Formula & Space group & Method & Remark & Electron band mass [m0] \\
\hline
cubic TlK$_{3}$Br$_{4}$ & Pm$\bar{3}$m & GGA-PBEsol & - & 0.38 \\
monoclinic As$_{3}$PSe$_{6}$ & Pm & BEEF-vdW & doubtful & 0.23 \\
Au3NbSe2Te2 & Cmm2 & DFT-LDA & - & 0.29 \\
orthorhombic PdK$_{2}$O$_{2}$ & Cmc2$_{1}$ & HSE06 hybrid DFT & - & 1.76 \\
Pb2SnSeTe2 & Imm2 & HSE06 hybrid DFT & - & 0.14 \\
Cs2HfCl4Br2 & I4/mmm & HSE06 hybrid DFT & doubtful & 1.76 \\
Y3TaS7 & Cmcm & r2SCAN meta-GGA & doubtful & 0.43 \\
tetragonal PdNaCsH$_{2}$ & I4mm & DFT-LDA & doubtful: the gap is so narrow that the bands may be inverted & 0.30 \\
HgI2Cl & P1 & rVV10 & - & 0.52 \\
tetragonal GaSbSe$_{4}$ & P$\bar{4}$2c & r²SCAN+D3(BJ) & - & 1.06 \\
monoclinic AlIn$_{2}$P$_{2}$N & Cm & mBJ & - & 0.15 \\
rhombohedral Hf$_{2}$AlNaO$_{6}$ & R3 & r2SCAN meta-GGA & - & 1.59 \\
orthorhombic ordered Mg$_{0.2}$Cd$_{0.4}$Zn$_{0.4}$O & Imm2 & GGA-PBEsol & - & 0.12 \\
BaSrSTe & R3m & rSCAN & - & 0.41 \\
orthorhombic Au$_{2}$Cs$_{3}$Cl & Immm & GGA-PBEsol & - & 0.52 \\
trigonal NaRbTeBr$_{6}$ & P312 & HSE06 hybrid DFT & - & 1.46 \\
CuAgAl2Se4 & I-4 & DFT-LDA & - & 0.11 \\
triclinic GaAgZnSe$_{2}$S & P1 & r2SCAN meta-GGA & - & 0.13 \\
cubic NaCs$_{3}$Se & Pm$\bar{3}$m & mBJ & - & 0.36 \\
monoclinic ordered In$_{0.5}$Al$_{0.25}$Ga$_{0.25}$P$_{0.5}$Sb$_{0.5}$ & Cm & GGA-PBEsol & doubtful: the gap is so narrow that the bands may be inverted & 0.04 \\
ZrSn2S6 & R-3 & HSE06+D3(BJ) & - & 0.49 \\
monoclinic Zn$_{5}$MgSSe$_{5}$ & Pm & r²SCAN+D4 & - & 0.15 \\
Na₂ScPS₄ & No. 10 & GGA-PBEsol & - & 0.27 \\
monoclinic Ga$_{2}$LuYTe$_{6}$ & Cm & r²SCAN+D3(BJ) & - & 0.27 \\